Calculated properties

Compound; System; Functional; Remark; Result
a-SiO₂ with a surface OH coverage of 4.1 per nm²; "reaction Ru(tmm)(CO)3 → Ru(tmm)(CO)2* + CO (Ru(tmm)(CO)3 = tricarbonyl(trimethylenemethane)ruthenium) at a full inhibitor layer of trimethoxy(phenyl)silane (bound by SiPh(OMe)3 + H* → SiC8H11O2* + CH4O; 2.1 per nm²), less one molecule per cell,, supercell area 1.45 nm², p_gas = 10 Pa"; transition-state theory on r2SCAN+rVV10; "not checked against measurements; an unconfirmed saddle; one patch of a glass that a learned potential made; the reference layer relaxed to a lower form; the slab has a lower form; with estimated vibrations"; "log10 of the prefactor of the reaction from the adsorbed state in s⁻¹ at 250 °C 11.9; log10(k/s⁻¹) from the adsorbed state at 250 °C -5.2"
Ru(0001) (clean surface); "reaction [C3H8N]* + HfCp(NMe2)3 → NMe2* + [C3H8N]Hf(C5H5)(NMe2)2* (HfCp(NMe2)3 = (cyclopentadienyl)tris(dimethylamido)hafnium) at a full inhibitor layer of trimethylamine (bound by NMe3 → C3H8N* + ½ H2; 3.2 per nm²), supercell area 1.57 nm², p_gas = 10 Pa"; transition-state theory on r2SCAN+rVV10; "not checked against measurements; an unconfirmed saddle; with estimated vibrations"; "log10 of the prefactor of the reaction from the adsorbed state in s⁻¹ at 250 °C 8.4; log10(k/s⁻¹) from the adsorbed state at 250 °C -13.6"
amorphous Si3N4 with 4.3 NH2 and 4.3 NH per nm²; "reaction N-[C2H6ClSi]* + MoCl5 → N-MoCl4* + [C2H6ClSi]Cl at a full inhibitor layer of dichlorodimethylsilane (bound by SiMe2Cl2 + H* → SiC2H6Cl* + HCl; 2.6 per nm²), 1.16 nm² cell, gas at 10 Pa"; transition-state theory on r2SCAN+rVV10; "not checked against measurements; from a constrained structure, not a true saddle; its edge-sharing tetrahedra may be unusually reactive; its electronic state is in doubt; one patch of a glass that a learned potential made; the slab has a lower form; with estimated vibrations"; "log10 of the prefactor of the reaction from the adsorbed state in s⁻¹ at 400 °C 10.7; log10(k/s⁻¹) from the adsorbed state at 400 °C -16.2"
a-HfO₂ with a surface OH coverage of 6.7 per nm²; "reaction O-H* + HfCp2Me2 → O-Hf(C5H5)Me2* + CpH (HfCp2Me2 = bis(cyclopentadienyl)dimethylhafnium) at a full inhibitor layer of (dimethylamino)trimethylsilane (bound by SiMe3(NMe2) + H* → SiC3H9* + C2H7N; 2.5 per nm²), supercell area 1.19 nm², p_gas = 10 Pa"; transition-state theory on r2SCAN+rVV10; "not checked against measurements; from a constrained structure, not a true saddle; one patch of a glass that a learned potential made; with estimated vibrations"; "log10 of the prefactor of the reaction from the adsorbed state in s⁻¹ at 250 °C 11.3; log10(k/s⁻¹) from the adsorbed state at 250 °C -12.5"